DFT results

beta-gallia, Ga vacancy (V$_{\mathrm{Ga}}$), charge -3, on the Ga site with 4 O at 1.84 to 1.87 Å, atom: Ga with 6 O at 1.94 to 2.01 Å, part of the defect / r2SCAN meta-GGA / Bader charge of Ga (ground state): 1.97 e
the reaction CCN* → C2* + N* on Al/Rh-terminated RhAl(110) / RPBE//rev-vdW-DF2 / activation barrier from the adsorbed reactant: 2.42 eV
scandium trialuminide (Pm$\bar{3}$m, No. 221), vacancy-mediated migration of Rh, on the Al sublattice, in a pair with one Al vacancy / r2SCAN meta-GGA / Bader charge of Rh (in the lowest state): -2.35 e / magnetic moment of Rh (in the lowest state): 0.0 μB / relaxation volume (in the lowest state): -3.8 Å³ / shortest Rh-Al distance (in the lowest state): 2.74 Å / shortest Rh-Sc distance (in the lowest state): 2.94 Å
regular O atom near the a-HfO$_2$/a-In$_2$O$_3$ interface, 2.6 Å into the amorphous In2O3 from interface 2, total charge +1, reaction: O-H → H on another O, sought towards the channel's middle / r2SCAN meta-GGA (remark: one path at one site in one model; the end differs between HSE06 and r2SCAN; not checked against measurements) / reverse barrier: 0.17 eV / reaction energy (final less initial state): -0.06 eV
SiO2 on Ge(001), mean line of the regular Ge atoms inside the Ge in a stack / r2SCAN ΔSCF on HSE06 geometries (remark: one small model of the interface) / difference of the Ge 2p binding energy from that of gaseous GeH4 (the solid's counted from the valence band maximum of Ge, and the gas's from the vacuum level): -7.43 eV
SiI4 adsorbed on bare CoSi2(111), ending in a Si-Co-Si trilayer, coverage 0.91 per nm², intact / r2SCAN+rVV10 (remark: at best metastable, as a reacted form is lower in r2SCAN+rVV10) / deformation energy of the surface: 0.62 eV / deformation energy of the adsorbate: 1.97 eV / interaction energy of the deformed adsorbate and surface: -4.21 eV / nonlocal dispersion term of the adsorption energy: -0.82 eV / zero-point energy change on adsorption: -0.02 eV / highest harmonic wavenumber of the adsorbate: 414 cm-1
bare (111) face of copper, reaction [CH3S]* + Hf(NMe2)4 → NMe2* + [CH3S]Hf(NMe2)3 (Hf(NMe2)4 = tetrakis(dimethylamido)hafnium) at a full inhibitor layer of methanethiol (bound by MeSH → CH3S* + ½ H2; 6.1 per nm²), less one molecule per cell,, lateral cell area 1.48 nm², under 10 Pa of gas / transition-state theory on optB88-vdW//r2SCAN+rVV10 (remark: not checked against measurements; with estimated vibrations) / log10 of the net rate per site in s⁻¹, ignoring competing reactions (150 °C): -9.1 / log10 of the net rate per site in s⁻¹, ignoring competing reactions (250 °C): -7.0 / log10 of the net rate per site in s⁻¹, ignoring competing reactions (350 °C): -6.3
Ru(0001) (clean surface), ordered monolayer of the thiol C4H10S (R-SH → RS* + ½ H2, R = butyl), 5.29 × 10¹⁴ molecules/cm², 1 per cell / BEEF-vdW on rev-vdW-DF2 geometries (remark: not checked against measurements) / reaction energy per molecule (from the uncoated surface and the gas, negative if favourable): -1.98 eV / work function of the uncoated surface: 5.23 eV
wurtzite AlN doped with 50% Y on the cation sites, zero pressure, one Al$_{24}$Y$_{24}$N$_{48}$ SQS / r2SCAN+rVV10 (remark: not checked against measurements) / lattice constant a: 3.511 Å / lattice constant c: 5.143 Å
an interstitial H2 molecule in amorphous In-Zn oxide (In:Zn = 1:3) / HISS (remark: a learned potential made the glass; not checked against measurements) / standard deviation over sites beside voids of the lowest single-hop barrier (charge 0, from H2 to one H on metal and a hydroxyl): 0.15 eV / standard deviation over sites beside voids of the lowest single-hop barrier (charge 0, H2 moves to another place): 0.61 eV
wurtzite ZnO doped with 66.7% Mg on the cation sites, film orientation (0001), -3% biaxial strain, single quasi-random Mg$_{32}$Zn$_{16}$O$_{48}$ supercell, mono-domain / r2SCAN meta-GGA (remark: not checked against measurements) / elastic constant C11: 220 GPa / elastic constant C12: 126 GPa / elastic constant C13: 104 GPa / elastic constant C33: 240 GPa / elastic constant C44: 40 GPa
bare (110) face of molybdenum, (dimethylamino)dimethyl(3,3,3-trifluoropropyl)silane adsorbed, lateral cell area: 1.12 nm² / optB88-vdW//r2SCAN+rVV10 (remark: not checked against measurements) / molecular adsorption energy (negative if bound): -1.33 eV